[DFT-PBE] Hf₂Ir₃Pt₃B₂ (P4mm, tetragonal): heat of formation = -0.6 eV/atom